Calculations on one Ne atom in a-LaAlO3 (at one cell's bottleneck, in a ring of 2 Al, 2 La and 4 O atoms, centred 1.82 Å from the nearest atom of the undisturbed glass, closest contact Ne to O 2.22 Å) with r2SCAN+rVV10 (remark: a learned potential made the glass) yield a jump length across the barrier of 6.7 angstrom, a net displacement of the most displaced host atom in the barrier-crossing event of 0.3 angstrom, a single-hop migration barrier from the shallower site (coarser settings) of 1.25 eV and an energy barrier for that single jump from its lower-energy side at coarser settings of 1.53 eV.
Calculations on one Kr atom in FSG (SiOF) with 7 at.% F (modeled as Si36F8O68) (at one cell's bottleneck, in a ring of 10 Si and 10 O atoms, centred 1.65 Å from the nearest atom of the undisturbed glass, closest contact Kr to F 2.71 Å) with r2SCAN+rVV10 (remark: the glass is a bond-switching model) yield a jump length across the barrier of 2.8 angstrom, a net displacement of the most displaced host atom in the barrier-crossing event of 1.5 angstrom, a single-hop migration barrier from the shallower site (coarser settings) of 0.15 eV and an energy barrier for that single jump from its lower-energy side at coarser settings of 0.38 eV.
Calculations on one HF molecule in a-GeS2 (at one cell's bottleneck, centred 2.37 Å from the nearest atom of the undisturbed glass, closest contact H to S 2.02 Å) with r2SCAN+rVV10 (remark: a learned potential made the glass) yield a jump length across the barrier of 3.8 angstrom, a net displacement of the most displaced host atom in the barrier-crossing event of 0.3 angstrom, a single-hop migration barrier from the shallower site (coarser settings) of 0.18 eV and an energy barrier for that single jump from its lower-energy side at coarser settings of 0.27 eV.
Calculations on one Ne atom in a-ZrSiO4 (at one cell's bottleneck, in a ring of 2 Zr, 3 Si and 5 O atoms, centred 1.86 Å from the nearest atom of the undisturbed glass, closest contact Ne to O 2.29 Å) with r2SCAN+rVV10 (remark: a learned potential made the glass) yield a jump length across the barrier of 4.6 angstrom, a net displacement of the most displaced host atom in the barrier-crossing event of 0.1 angstrom, a single-hop migration barrier from the shallower site (coarser settings) of 1.24 eV and an energy barrier for that single jump from its lower-energy side at coarser settings of 1.28 eV.
With r2SCAN+rVV10, we obtain for one Kr atom in amorphous Zr2Al2O7 (at one cell's bottleneck, centred 1.01 Å from the nearest atom of the undisturbed glass, closest contact Kr to O 2.64 Å) (remark: a learned potential made the glass; bonds of the glass change; the gas only turns or shifts at the saddle; the barrier is only a lower bound for its path; a lower path may be missing) a jump length across the barrier of 0.5 angstrom, a net displacement of the most displaced host atom in the barrier-crossing event of 1.7 angstrom, a single-hop migration barrier from the shallower site (coarser settings) of 0.39 eV and an energy barrier for that single jump from its lower-energy side at coarser settings of 1.68 eV.
With r2SCAN+rVV10, we obtain for one Ne atom in amorphous Ta2O5 (at one cell's bottleneck, in a ring of 5 Ta and 5 O atoms, centred 1.79 Å from the nearest atom of the undisturbed glass, closest contact Ne to O 2.19 Å) (remark: a learned potential made the glass) a jump length across the barrier of 6.2 angstrom, a net displacement of the most displaced host atom in the barrier-crossing event of 0.5 angstrom, a single-hop migration barrier from the shallower site (coarser settings) of 1.42 eV and an energy barrier for that single jump from its lower-energy side at coarser settings of 1.87 eV.
Calculations on one Ar atom in a-GeSe (at one cell's bottleneck, in a ring of 7 Ge and 6 Se atoms, centred 2.15 Å from the nearest atom of the undisturbed glass, closest contact Ar to Ge 2.80 Å) with r2SCAN+rVV10 (remark: a learned potential made the glass; bonds of the glass change) yield a jump length across the barrier of 4.3 angstrom, a net displacement of the most displaced host atom in the barrier-crossing event of 1.0 angstrom, a single-hop migration barrier from the shallower site (coarser settings) of 1.15 eV and an energy barrier for that single jump from its lower-energy side at coarser settings of 1.16 eV.
Calculations on one HF molecule in a-GeO2 (at one cell's bottleneck, in a ring of 11 Ge and 11 O atoms, centred 2.02 Å from the nearest atom of the undisturbed glass, closest contact H to O 1.41 Å) with r2SCAN+rVV10 (remark: a learned potential made the glass) yield a jump length across the barrier of 2.5 angstrom, a net displacement of the most displaced host atom in the barrier-crossing event of 0.9 angstrom, a single-hop migration barrier from the shallower site (coarser settings) of 0.33 eV and an energy barrier for that single jump from its lower-energy side at coarser settings of 0.43 eV.